First-principles data

DFT-PBEsol run on monoclinic ordered InAs0.5P0.5 (#8) finished: largest normal-mode wavenumber at the simulation cell's Brillouin-zone center = 308.9 1/cm, enthalpy of mixing ΔH_mix from the P63mc end members InP and InAs = 5.854 meV atom⁻¹
DFT-r2SCAN run on Ba4SiGeO8 (Pmn21) finished: largest normal-mode wavenumber at the simulation cell's Brillouin-zone center = 910.9 1/cm
DFT-r2SCAN run on monoclinic Na2AuCoO4 (#8), ε_biax = +1.5% in the (100) plane, all other strains zero finished: largest normal-mode wavenumber at the simulation cell's Brillouin-zone center = 665.7 1/cm, maximum atom-resolved spin moment = 1.628 μB, total energy per atom referenced to zero strain = 2.083 meV atom⁻¹, average in-plane stress (tensile positive) = 1.549 GPa
PET-OMat-S (machine-learned potential) run on tetragonal YFe2Al2C (#123) finished: largest normal-mode wavenumber at the simulation cell's Brillouin-zone center = 713.9 1/cm
HSE06+D3(BJ) run on monoclinic Ta2O5 (#12) finished: largest normal-mode wavenumber at the simulation cell's Brillouin-zone center = 946.5 1/cm
PET-OMat-S (machine-learned potential) run on cubic Ti3NbC (#221) finished: largest normal-mode wavenumber at the simulation cell's Brillouin-zone center = 578.4 1/cm
DFT-r2SCAN run on SrBeSbH (P3m1) finished: largest normal-mode wavenumber at the simulation cell's Brillouin-zone center = 1509 1/cm
HSE06+D3 run on orthorhombic Sc2SeSCl2 (#25) finished: largest normal-mode wavenumber at the simulation cell's Brillouin-zone center = 339.7 1/cm, enthalpy of mixing ΔH_mix from the Pmmn end members ScSCl and ScSeCl = 10.15 meV atom⁻¹